Simulation summary

Within PBEsol, ZnHgCd2S4 (P3m1, #156) (P3m1-ordered, unlike-pair fraction 10%) is found to have a formation energy of -0.5 eV per atom.